Calculated properties

We ran HSE06 on r²SCAN geometries on an In atom (bonded to 6 O; 3.40 Å from the defect) at interstitial H (charge -1; as H on metal; nearest metals In at 1.8 Å, In at 2.0 Å, In at 3.3 Å, Zn at 3.4 Å and Ga at 3.4 Å) in a-InGaZnO$_{4}$ (low density, 5.53 g/cc) (remark: such values missed their lab check, which had only other elements; a learned potential made the glass; usually not the lowest form at this charge; the sign means little, as η is near 1) and found that its quadrupole coupling C_Q of ¹¹⁵In is 209 MHz. We ran r²SCAN-D4//ωB97X-D3(BJ) on the gas-phase ion-pair formation e⁻ + SeBr → Se⁺ + Br⁻ + e⁻ (remark: not checked against measurements) and found that its thermochemical threshold energy at 0 K is 8.95 eV. We ran optB88-vdW//r²SCAN+rVV10 on the reaction MoF6 → MoF5* + F* at a full inhibitor layer of (dimethylamino)trimethylsilane (bound by SiMe3(NMe2) + H* → SiC3H9* + C2H7N; 2.8 per nm²) on a-SiO$_{2}$ with a surface OH coverage of 4.1 per nm² (1.45 nm² periodic slab model) (remark: not checked against measurements; from a constrained structure, not a true saddle; includes a rearrangement of the surface; one patch of a glass that a learned potential made; the slab has a lower form) and found that its transition-state energy (relative to the separated reactants) is 0.63 eV and its activation barrier (from the adsorbed state) is 1.07 eV. When polar orthorhombic (Pca21) Hf0.5Zr0.5O2 with Sc on 12.5% of the cation sites and Ta on 12.5% of the cation sites (stress-free, one quasi-random Hf12Zr12Sc4Ta4O64 cell, uniform polarization reversal with the polar and spacer layers swapping roles) is calculated with HSE06 on r²SCAN+rVV10 geometries (remark: another path to the same state is lower), the theoretical band gap (at the transition state) is 5.6 eV. We ran r²SCAN on La_Hf in the TiN(001)/m-HfO$_{2}$(010)/TiN(001) stack (2.8 Å off the electrode's outermost plane at interface 1, site: 7 O, 9.4×10¹³ per cm²) (remark: one site in one model) and found that its number of Bader electrons that the electrode gains from the defect is -0.40, its length of the La atom's shortest bond, to O is 2.18 Å and its Bader charge of the La atom is 2.14 e. When a C atom (in CHO2, which has no bond to the surface; bonded to H and 2 O) of reacted HCOOH (split into CHO2 (with no bond to the surface) and H (on N)) on AlN(0001) with 75% NH$_{2}$ and 25% NH$_{3}$ on the top-layer Al sites (surface coverage 1.00 nm⁻²) is calculated with HSE06 ΔSCF on r²SCAN+rVV10 geometries (remark: its lab check passed, but had no case like this; the slab has an unscreened polarization field; the slab's own field lowers the top's lines by roughly 0.55 eV against the substrate's; other products may be lower), the core-level C 1s binding energy (from the vacuum level of the adsorbate-free surface, calibrated to one measured line) is 291.83 eV. When wurtzite AlN alloyed with Ca and Ti at 8.33% and 8.33% of the cation sites, respectively (zero stress, single Al$_{40}$Ca$_{4}$Ti$_{4}$N$_{48}$ SQS, lowest-energy unconstrained switching path found, 48 f.u. reversed) is calculated with r²SCAN+rVV10, the volume per cation site (at the transition state) is 22.47 Å³, the c/a ratio (at the transition state) is 1.605 and the theoretical band gap (at the transition state) is 2.1 eV. When the reaction Ir(EtCp)(chd)* → Ir(EtCp)* + chd* on Ir(211) precovered with 1.6 (EtCp) per nm² (1.82 nm² cell, chd: 1,3-cyclohexadiene) is calculated with RPBE//rev-vdW-DF2, the energy of the transition state relative to the gas-phase reactant is 1.66 eV. When a silicon-for-hafnium substitution adjacent to an interstitial hydrogen atom (Si$_{Hf}$–H$_{i}$) in monoclinic hafnium(IV) oxide (minimum-energy configuration at every charge state) is calculated with HSE06 (remark: not checked against measurements), the transition level above the valence band top at a hydrostatic volume change of -1.5% (+1/-1) is 3.517 eV, the transition level above the valence band top at a hydrostatic volume change of +1.5% (+1/-1) is 3.433 eV, the transition level above the valence band top at -2% biaxial strain in the (001) plane (+1/-1) is 3.720 eV, the transition level above the valence band top at +2% biaxial strain in the (001) plane (+1/-1) is 3.335 eV, the transition level above the valence band top at -1% strain under uniaxial stress along [100] (+1/-1) is 3.553 eV and the transition level above the valence band top at +1% strain under uniaxial stress along [100] (+1/-1) is 3.373 eV. We ran PBE0-D3(BJ)//ωB97X-D3(BJ) on gaseous OsF2⁺ (sextet, cation of: osmium difluoride) and found that its electronic energy of the quartet relative to the sextet is 0.36 eV. We ran HISS on interstitial-type H defect near the boundary of non-crystalline HfO$_{2}$ on non-crystalline Al$_{2}$O$_{3}$ (d = 1.9 Å from interface 2 into a-Al$_{2}$O$_{3}$, bonding: 1 O (q = +1), 2 Hf (q = -1)) (remark: one site in one model; a metastable level in HSE06; the H stays a proton, with its electrons on the stack's own atoms; the same calculation in HSE06 missed its lab check) and found that its transition level above valence band of amorphous HfO2 (+1/0) is 5.14 eV. We ran r²SCAN+rVV10 on the reaction Ga(acac)3* → Ga vacancy + Ga(acac)3(g) at a top Ga atom (originally bonded to 5 F) on fivefold-coordinated site on GaF$_{3}$(01$\bar{1}$2) (in-plane supercell area: 2.01 nm2) (remark: not checked against measurements; a state may be metastable) and found that its desorption energy of the etch product is 3.50 eV. When MoO2Cl2 adsorbed on a full inhibitor layer of hexanethiol (bound by HexSH → C6H13S* + ½ H2; 5.6 per nm²) on TiN (100), bare (1.78 nm² supercell, gas pressure 10 Pa) is calculated with transition-state theory on optB88-vdW//r²SCAN+rVV10 (remark: not checked against measurements; its electronic state is in doubt; with estimated vibrations), the log10 of the equilibrium fractional coverage by the intact molecule, ignoring reactions (400 °C) is -10.1. When the gas-phase dissociative ionization e⁻ + YOF → YO⁺ + F + 2 e⁻ is calculated with B2GP-PLYP-D3(BJ)//ωB97X-D3(BJ) (remark: not checked against measurements), the thermochemical threshold energy at 0 K is 11.98 eV. When polar Pca2₁ ZrO$_{2}$ containing Cr on 12.5% of cation sites together with compensating O-site vacancies on 3.12% of O sites (zero stress, single Zr$_{28}$Cr$_{4}$O$_{62}$ SQS, single domain, axis 1 ∥ long axis, axis 3 ∥ P (fluorite reference)) is calculated with PBEsol (remark: not checked against measurements), the piezoelectric constant d33 is -1.7 pm/V, the piezoelectric constant d31 is -0.2 pm/V, the piezoelectric constant d32 is -3.0 pm/V, the piezoelectric constant d15 is -0.8 pm/V, the piezoelectric constant d24 is 10.6 pm/V and the piezoelectric constant d33,f of a clamped film (along c) is -2.93 pm/V. We ran detailed balance with unit sticking on rev-vdW-DF2 on H2O adsorbed on Si-terminated Mo5Si3(110) (remark: this method missed its lab check on binding energies) and found that its log10 of the desorption rate constant in s⁻¹ (200 °C) is 11.1, its log10 of the desorption rate constant in s⁻¹ (300 °C) is 11.7 and its log10 of the desorption rate constant in s⁻¹ (400 °C) is 12.2.